Relaxed structures from a DFT study of the Si vacancy at the C core of the 90° Shockley partial in SiC (F-43m)

They can include metastable forms and reference structures, such as a clean host or a free molecule. Learned potentials proposed many of the starting structures, and made any amorphous part.

The defect in the dipole's cell (C288Si287, charge +1, net moment 1 μB), relaxed in r2SCAN:
575
Lattice="15.0888 -15.1411 0.0158 16.9147 15.1411 -0.0209 0 0 12.3218" pbc="T T T"
Si 20.906 -7.257 0.007
C 15.66 -5.362 0.006
C 20.94 -5.38 0.017
Si 22.707 -4.796 0.043
Si 17.451 -4.73 0.007
C 12.207 -2.825 0.001
C 17.58 -2.841 0.002
Si 2.861 -2.194 0.002
Si 14.049 -2.199 0.005
C 2.595 -0.307 0.023
C 14.305 -0.315 0.008
Si 16.104 0.323 0
Si 6.042 0.359 0.013
C 16.28 2.211 0.004
C 21.658 2.165 -0.002
Si 23.506 2.723 0.024
Si 18.079 2.845 0.004
Si 12.824 2.892 0.003
C 18.151 4.735 0.002
C 23.542 4.662 0.004
C 12.865 4.759 0.007
Si 14.628 5.372 0.004
Si 19.946 5.361 0.003
C 9.336 7.234 -0.001
C 14.633 7.25 0.002
C 19.963 7.257 -0.004
Si 11.096 7.842 0.008
Si 16.397 7.886 -0.005
Si 21.753 7.892 -0.004
C 11.065 9.723 0.022
C 16.354 9.774 -0.013
C 21.727 9.793 -0.013
Si 18.12 10.411 -0.016
C 22.784 -2.912 0.065
Si 24.524 -2.315 0.12
Si 10.917 0.495 0.14
C 25.122 -0.644 0.916
Si 8.813 0.5 1.165
C 9.414 -2.732 1.446
C 26.587 -0.53 1.371
C 13.025 -12.942 1.523
Si 14.794 -12.301 1.535
C 14.727 -10.411 1.539
C 20.024 -10.37 1.529
Si 11.123 -9.807 1.54
Si 16.498 -9.775 1.542
C 11.129 -7.889 1.538
C 16.491 -7.887 1.544
C 21.773 -7.888 1.541
Si 12.931 -7.255 1.543
Si 18.261 -7.253 1.546
Si 7.544 -7.231 1.547
C 12.975 -5.353 1.545
C 18.301 -5.37 1.549
C 7.55 -5.297 1.538
Si 9.371 -4.661 1.502
Si 14.783 -4.73 1.547
C 3.813 -2.811 1.546
C 14.899 -2.838 1.55
Si 11.348 -2.154 1.528
Si 16.719 -2.204 1.544
C 22.166 -0.388 1.543
C 16.94 -0.318 1.542
Si 18.754 0.315 1.528
Si 30.122 0.305 1.479
C 3.25 2.228 1.526
C 13.649 2.216 1.545
C 18.954 2.203 1.543
C 8.445 2.315 1.465
Si 26.249 2.72 1.531
Si 15.426 2.846 1.547
Si 20.781 2.815 1.548
Si 4.973 2.9 1.513
Si 10.197 2.939 1.526
C 15.494 4.734 1.544
C 20.84 4.715 1.543
C 26.234 4.66 1.524
C 10.216 4.79 1.539
Si 22.651 5.324 1.548
Si 6.69 5.394 1.508
Si 11.985 5.375 1.542
Si 17.272 5.368 1.542
C 11.981 7.244 1.548
C 17.286 7.26 1.536
C 22.666 7.25 1.535
Si 13.742 7.87 1.538
Si 19.067 7.894 1.534
C 13.698 9.749 1.531
C 19.033 9.79 1.527
Si 15.449 10.396 1.521
Si 20.815 10.434 1.525
C 15.332 12.282 1.496
Si 17.081 12.931 1.503
C 16.847 14.82 1.495
Si 23.542 -7.309 1.556
C 23.543 -5.461 1.568
Si 25.286 -4.861 1.618
Si 20.073 -4.754 1.556
C 20.168 -2.87 1.555
Si 26.976 -2.367 1.551
Si 21.935 -2.272 1.583
Si 5.602 -2.143 1.561
C 5.323 -0.257 1.607
C 11.763 -0.301 1.592
Si 3.466 0.343 1.554
Si 13.509 0.324 1.565
C 24.369 2.087 1.618
C 25.273 -3.027 1.687
Si 23.895 0.227 1.941
C 9.093 -0.277 2.894
Si 8.604 -2.104 3.018
C 29.274 -0.341 3.004
Si 27.421 0.257 2.965
C 27.234 2.156 3.043
Si 29.022 2.818 3.044
Si 7.572 2.941 3.013
C 7.575 4.796 3.042
C 18.002 12.298 3.049
Si 14.457 12.913 3.047
C 15.698 -12.929 3.075
Si 17.452 -12.289 3.084
C 12.045 -10.424 3.077
C 17.387 -10.405 3.082
Si 13.829 -9.783 3.079
Si 19.143 -9.765 3.079
C 8.442 -7.883 3.084
C 13.824 -7.888 3.081
C 19.131 -7.891 3.084
Si 15.609 -7.257 3.084
Si 20.893 -7.28 3.084
Si 10.238 -7.229 3.075
C 15.655 -5.367 3.087
C 20.908 -5.42 3.093
C 10.262 -5.301 3.066
Si 22.671 -4.854 3.1
Si 12.09 -4.704 3.085
Si 17.439 -4.736 3.089
Si 6.651 -4.634 3.084
C 22.685 -3.026 3.107
C 27.847 -2.922 3.1
C 12.179 -2.807 3.098
C 17.552 -2.848 3.091
C 6.642 -2.667 3.085
Si 2.85 -2.196 3.076
Si 14.043 -2.193 3.096
Si 19.336 -2.223 3.093
C 2.602 -0.306 3.075
C 14.307 -0.31 3.121
C 19.551 -0.335 3.083
Si 0.798 0.321 3.053
Si 10.868 0.343 3.094
Si 16.113 0.321 3.102
Si 21.337 0.269 3.065
C 11.014 2.234 3.062
C 16.286 2.21 3.088
C 21.655 2.157 3.105
C 5.815 2.349 3.065
Si 12.789 2.849 3.079
Si 18.083 2.843 3.086
C 12.843 4.733 3.082
C 18.156 4.737 3.081
C 23.544 4.68 3.109
Si 25.35 5.33 3.071
Si 9.338 5.388 3.075
Si 14.616 5.359 3.081
Si 19.952 5.364 3.081
C 9.336 7.243 3.085
C 14.622 7.243 3.078
C 19.972 7.269 3.073
Si 11.103 7.835 3.099
Si 16.39 7.883 3.074
Si 21.768 7.91 3.071
C 11.089 9.688 3.123
C 16.347 9.772 3.064
C 21.758 9.833 3.063
Si 12.826 10.345 3.088
Si 18.113 10.41 3.062
Si 6.004 0.498 3.21
Si 23.527 2.758 3.161
Si 24.359 -2.35 3.269
C 23.827 -0.521 3.777
Si 8.1 0.506 4.248
C 22.311 -0.501 4.453
C 26.74 -0.391 4.535
C 8.432 2.317 4.548
C 13.029 -12.94 4.608
Si 14.799 -12.301 4.617
C 14.729 -10.41 4.621
C 20.023 -10.366 4.629
Si 11.149 -9.778 4.617
Si 16.499 -9.775 4.623
C 11.143 -7.87 4.615
C 16.49 -7.888 4.625
C 21.776 -7.885 4.624
Si 18.259 -7.256 4.624
Si 23.544 -7.295 4.639
Si 7.543 -7.225 4.624
Si 12.94 -7.247 4.621
C 12.982 -5.351 4.622
C 18.296 -5.376 4.63
C 23.548 -5.438 4.649
C 7.55 -5.296 4.623
Si 20.066 -4.768 4.63
Si 9.369 -4.66 4.618
Si 14.788 -4.729 4.628
C 20.151 -2.894 4.638
C 3.794 -2.828 4.612
C 14.908 -2.84 4.634
C 9.407 -2.733 4.617
Si 21.914 -2.328 4.625
Si 26.958 -2.281 4.628
Si 16.724 -2.204 4.638
Si 5.567 -2.144 4.62
C 16.959 -0.319 4.641
Si 3.402 0.334 4.638
Si 18.761 0.316 4.634
Si 30.151 0.308 4.558
C 3.242 2.228 4.615
C 13.637 2.219 4.625
C 18.952 2.206 4.63
Si 15.422 2.844 4.624
Si 20.775 2.824 4.63
Si 26.337 2.81 4.615
Si 4.969 2.905 4.616
Si 10.19 2.893 4.6
C 15.49 4.733 4.621
C 20.837 4.724 4.623
C 26.278 4.714 4.606
C 10.212 4.761 4.611
Si 6.693 5.393 4.594
Si 11.981 5.36 4.626
Si 17.271 5.366 4.619
Si 22.643 5.353 4.628
C 11.985 7.228 4.635
C 17.284 7.258 4.614
C 22.661 7.268 4.614
Si 13.747 7.858 4.623
Si 19.064 7.892 4.611
C 13.713 9.732 4.621
C 19.028 9.785 4.603
Si 15.457 10.393 4.607
Si 20.808 10.427 4.601
C 15.352 12.283 4.597
Si 17.096 12.932 4.594
C 16.878 14.823 4.575
Si 25.3 -4.839 4.674
Si 11.306 -2.155 4.653
C 5.15 -0.282 4.676
C 11.584 -0.271 4.698
Si 13.446 0.336 4.656
C 24.558 2.142 4.712
C 25.281 -2.99 4.754
Si 25.006 0.256 4.943
C 7.818 -0.284 5.96
C 10.279 -5.323 6.146
Si 8.319 -2.137 6.09
C 19.678 -0.333 6.14
C 29.356 -0.344 6.113
Si 21.554 0.267 6.103
Si 27.574 0.257 6.066
C 21.697 2.165 6.146
C 27.262 2.154 6.147
C 5.865 2.256 6.142
Si 29.038 2.831 6.14
Si 7.581 2.928 6.101
C 7.574 4.787 6.129
Si 25.351 5.346 6.146
Si 9.34 5.376 6.149
C 16.357 9.774 6.149
C 21.725 9.798 6.145
Si 18.122 10.412 6.145
C 18.018 12.3 6.138
Si 14.455 12.904 6.141
C 15.697 -12.927 6.163
Si 17.448 -12.286 6.167
C 12.051 -10.413 6.16
C 17.389 -10.398 6.165
Si 13.835 -9.776 6.163
Si 19.143 -9.745 6.161
C 8.444 -7.871 6.165
C 13.828 -7.881 6.164
C 19.139 -7.869 6.165
Si 15.614 -7.252 6.166
Si 20.905 -7.258 6.163
Si 10.245 -7.234 6.156
C 15.662 -5.36 6.171
C 20.937 -5.382 6.173
Si 22.703 -4.794 6.18
Si 6.599 -4.689 6.162
Si 12.101 -4.713 6.162
Si 17.451 -4.73 6.173
C 22.768 -2.907 6.189
C 27.817 -2.932 6.177
C 6.519 -2.8 6.16
C 12.21 -2.822 6.164
C 17.58 -2.84 6.183
Si 2.864 -2.193 6.164
Si 14.053 -2.197 6.172
Si 19.385 -2.214 6.184
C 2.599 -0.307 6.188
C 14.312 -0.313 6.175
Si 0.793 0.322 6.16
Si 16.114 0.323 6.172
Si 6.04 0.36 6.174
C 16.282 2.212 6.167
C 11.069 2.341 6.155
Si 18.08 2.845 6.165
Si 23.543 2.787 6.183
Si 12.823 2.891 6.163
C 18.151 4.736 6.162
C 23.545 4.705 6.161
C 12.866 4.758 6.166
Si 14.628 5.371 6.163
Si 19.946 5.362 6.16
C 9.339 7.235 6.16
C 14.634 7.249 6.162
C 19.962 7.26 6.154
Si 11.104 7.832 6.176
Si 16.398 7.887 6.155
Si 21.751 7.9 6.152
C 11.085 9.704 6.197
Si 12.832 10.343 6.159
Si 10.916 0.495 6.302
Si 24.517 -2.337 6.353
C 25.097 -0.529 6.733
Si 8.811 0.5 7.326
C 26.602 -0.52 7.453
C 9.414 -2.73 7.607
C 8.444 2.315 7.626
C 13.037 -12.938 7.698
Si 14.803 -12.296 7.704
C 14.733 -10.405 7.703
C 20.026 -10.366 7.691
Si 11.132 -9.794 7.7
Si 16.503 -9.769 7.705
C 11.135 -7.88 7.699
C 16.499 -7.88 7.706
C 21.777 -7.881 7.702
Si 23.544 -7.309 7.712
Si 7.545 -7.22 7.707
Si 12.936 -7.249 7.704
Si 18.27 -7.244 7.706
C 18.32 -5.358 7.713
C 23.549 -5.448 7.722
C 7.551 -5.29 7.699
C 12.98 -5.348 7.708
Si 9.372 -4.657 7.664
Si 14.789 -4.725 7.711
Si 20.095 -4.738 7.713
C 20.24 -2.853 7.739
C 3.815 -2.81 7.708
C 14.908 -2.833 7.718
Si 26.955 -2.347 7.739
Si 11.348 -2.151 7.689
Si 16.732 -2.198 7.718
Si 22.03 -2.245 7.735
Si 5.604 -2.142 7.723
C 22.278 -0.364 7.723
C 16.976 -0.313 7.71
Si 3.467 0.344 7.72
Si 13.509 0.326 7.727
Si 18.811 0.318 7.697
Si 30.143 0.31 7.671
C 3.251 2.23 7.689
C 13.649 2.218 7.706
C 18.966 2.206 7.699
C 24.389 2.171 7.749
Si 15.426 2.848 7.707
Si 20.791 2.815 7.696
Si 26.266 2.755 7.681
Si 4.974 2.902 7.675
Si 10.197 2.939 7.687
C 15.494 4.735 7.704
C 20.844 4.72 7.696
C 26.245 4.684 7.681
C 10.217 4.789 7.7
Si 6.692 5.397 7.67
Si 11.989 5.367 7.704
Si 17.273 5.369 7.701
Si 22.645 5.357 7.699
C 11.99 7.231 7.712
C 17.287 7.26 7.697
C 22.663 7.271 7.692
Si 13.75 7.861 7.703
Si 19.068 7.895 7.694
C 13.713 9.739 7.701
C 19.035 9.791 7.688
Si 15.461 10.392 7.69
Si 20.816 10.436 7.686
C 15.358 12.278 7.677
Si 17.098 12.931 7.677
C 16.861 14.821 7.677
Si 25.304 -4.899 7.769
C 5.324 -0.256 7.77
C 11.763 -0.299 7.754
C 25.198 -3.016 8.004
Si 24.054 0.291 7.985
C 9.093 -0.277 9.055
Si 27.32 0.249 9.112
C 15.703 -12.925 9.243
Si 17.456 -12.284 9.249
C 12.038 -10.427 9.238
C 17.393 -10.396 9.245
Si 13.827 -9.783 9.242
Si 19.15 -9.755 9.241
C 8.442 -7.876 9.245
C 13.827 -7.886 9.243
C 19.145 -7.872 9.246
Si 15.615 -7.252 9.246
Si 20.911 -7.263 9.245
Si 10.238 -7.227 9.236
C 15.668 -5.36 9.249
C 10.263 -5.299 9.227
Si 12.09 -4.703 9.246
Si 6.652 -4.633 9.247
C 27.849 -2.923 9.25
C 6.642 -2.666 9.247
Si 2.856 -2.196 9.243
Si 8.603 -2.104 9.18
C 2.605 -0.305 9.244
C 29.22 -0.343 9.173
Si 0.801 0.324 9.227
C 27.211 2.149 9.201
C 11.014 2.234 9.223
C 16.288 2.214 9.245
C 5.816 2.351 9.226
Si 12.789 2.848 9.24
Si 18.087 2.845 9.242
Si 29.011 2.813 9.208
Si 7.573 2.942 9.174
C 12.845 4.729 9.245
C 18.158 4.738 9.239
C 7.575 4.799 9.204
Si 25.346 5.34 9.227
Si 9.339 5.387 9.236
Si 14.618 5.356 9.243
Si 19.954 5.365 9.238
C 9.337 7.247 9.245
C 14.627 7.239 9.243
C 19.974 7.27 9.234
Si 16.395 7.88 9.237
Si 21.769 7.914 9.234
C 16.354 9.769 9.231
C 21.759 9.835 9.227
Si 12.836 10.339 9.245
Si 18.119 10.408 9.227
C 18.011 12.297 9.218
Si 14.456 12.915 9.208
C 20.944 -5.378 9.254
Si 22.713 -4.85 9.264
Si 17.458 -4.724 9.252
C 22.979 -2.927 9.274
C 12.178 -2.805 9.259
C 17.59 -2.836 9.256
C 24.452 -2.837 9.303
Si 14.042 -2.19 9.257
Si 19.394 -2.204 9.264
C 14.311 -0.307 9.278
C 19.638 -0.32 9.262
Si 10.867 0.343 9.255
Si 16.12 0.326 9.258
Si 21.467 0.292 9.267
C 21.664 2.185 9.257
Si 23.499 2.828 9.272
C 23.534 4.723 9.252
Si 11.112 7.818 9.257
C 11.097 9.675 9.275
Si 6.006 0.499 9.372
Si 24.439 0.225 10.397
Si 8.101 0.507 10.409
C 25.16 -2.948 10.634
Si 26.886 -2.275 10.705
C 26.476 -0.416 10.655
Si 30.106 0.308 10.723
C 8.433 2.318 10.709
C 16.852 14.824 10.737
C 13.015 -12.941 10.769
Si 14.792 -12.301 10.779
C 14.727 -10.41 10.782
C 20.024 -10.363 10.79
Si 11.129 -9.797 10.777
Si 16.5 -9.771 10.785
C 11.134 -7.883 10.775
C 16.497 -7.881 10.786
C 21.777 -7.881 10.785
Si 12.934 -7.253 10.781
Si 23.543 -7.303 10.803
Si 7.543 -7.228 10.787
Si 18.27 -7.244 10.787
C 12.981 -5.354 10.781
C 18.323 -5.357 10.79
C 23.543 -5.439 10.813
C 7.55 -5.298 10.786
Si 25.289 -4.87 10.807
Si 9.368 -4.662 10.779
Si 14.789 -4.729 10.786
Si 20.101 -4.736 10.798
C 20.262 -2.853 10.782
C 3.797 -2.829 10.777
C 14.91 -2.839 10.789
C 9.406 -2.734 10.778
Si 22.072 -2.254 10.815
Si 11.304 -2.155 10.813
Si 16.728 -2.2 10.789
Si 5.569 -2.144 10.784
C 22.422 -0.4 10.781
C 5.153 -0.282 10.839
C 16.963 -0.314 10.791
Si 3.406 0.335 10.801
Si 13.444 0.337 10.813
Si 18.768 0.322 10.787
C 24.445 2.113 10.786
C 3.245 2.23 10.777
C 13.637 2.219 10.785
C 18.951 2.211 10.786
Si 15.424 2.844 10.783
Si 20.769 2.831 10.789
Si 26.274 2.76 10.758
Si 4.971 2.907 10.778
Si 10.191 2.893 10.76
C 15.492 4.732 10.784
C 20.836 4.728 10.784
C 26.248 4.682 10.762
C 10.212 4.761 10.771
Si 6.693 5.394 10.755
Si 11.982 5.358 10.788
Si 17.273 5.365 10.78
Si 22.642 5.35 10.793
C 11.986 7.226 10.796
C 17.286 7.256 10.777
C 22.662 7.265 10.78
Si 13.748 7.856 10.784
Si 19.067 7.89 10.774
C 13.711 9.731 10.78
C 19.031 9.783 10.766
Si 15.457 10.393 10.768
Si 20.81 10.425 10.766
C 15.349 12.283 10.753
Si 17.091 12.933 10.755
C 11.582 -0.271 10.857
C 7.82 -0.285 12.121
C 29.253 -0.343 12.25
Si 27.4 0.244 12.191
C 15.694 -12.927 12.32
Si 17.447 -12.286 12.326
C 12.035 -10.427 12.318
C 17.388 -10.398 12.325
Si 13.824 -9.784 12.322
Si 19.142 -9.744 12.323
C 8.44 -7.888 12.326
C 13.822 -7.887 12.323
C 19.139 -7.868 12.327
Si 15.611 -7.255 12.326
Si 10.239 -7.244 12.316
C 10.276 -5.33 12.306
Si 6.599 -4.693 12.325
Si 12.097 -4.717 12.321
C 27.772 -2.922 12.272
C 6.52 -2.802 12.322
Si 19.385 -2.21 12.32
Si 29.505 -2.231 12.285
Si 8.319 -2.138 12.251
C 19.628 -0.328 12.306
Si 0.788 0.322 12.313
Si 21.48 0.276 12.294
C 27.207 2.138 12.293
C 5.867 2.255 12.302
C 11.07 2.341 12.316
Si 29.005 2.814 12.293
Si 7.582 2.928 12.262
C 7.574 4.786 12.289
Si 25.341 5.32 12.309
Si 9.34 5.376 12.31
Si 12.814 10.35 12.304
C 18.014 12.299 12.296
